First-principles data

B6CaHg2O12 (#2) was studied in HSE06, where its formation energy equals -2.17 eV/atom.
BeB2 (P63/mmc) was studied in r2SCAN, where its density equals 2.62 g/cm3, its atomization energy per atom equals 5.25 eV/atom and its electronic DOS g(EF) equals 0.031 per eV per atom. As measured, BeB2 (phase not stated) has a density of 2.42 g/cm³ (pycnometry).
Within r2SCAN, IrLi3 (#225) is found to have an atomic volume of 13.0 Å³/atom.
Within PBEsol, FLi2Rh (#166) is found to have a density of 5.42 g/cm3 and an electronic DOS g(EF) of 0.41 per eV per atom.
KNaO3Ti (#15) was studied in r2SCAN+rVV10, where its formation energy equals -2.71 eV/atom.
LuN2Ti (#166) was studied in PBEsol, quasi-harmonic to first order, where its orientationally averaged linear TEC α at T = 300 K (GGA-PBEsol) equals 8.0 ×10⁻⁶ K⁻¹, its PBEsol mean coefficient of linear thermal expansion (CLTE) between 300 and 1000 K equals 9.4 ×10⁻⁶ K⁻¹ and its GGA-PBEsol mean Grüneisen coefficient at 300 K equals 1.86.
Within HSE06, ClIn (#225) is found to have a theoretical direct gap Eg^dir of 1.85 eV.
GaMg2Zn3 (#194) was studied in r2SCAN, from the optical spectrum, where its plasma frequency ωp of the free electrons equals 5.84 eV.